First-principles data

r2SCAN on HSE06 geometries predicts that Ag on Zn's site in wurtzite ZnO (P63mc) (charge +1, spin 1, about Cs symmetry, nucleus: Zn with 4 O at 1.95 to 1.99 Å, 3.17 Å from the atom with the most spin, mean of 2 alike) has an eQV_zz/h (⁶⁷Zn) of 7.67 MHz and a Voronoi spin population of the atom of 0.011 electrons.